With HSEsol, we obtain for the (101) surface of Hf2Ru (P4/mmm) (12.3 Å thick film) (remark: doubtful: it includes the strain energy of another functional's geometry) a surface energy of 2.54 J m⁻².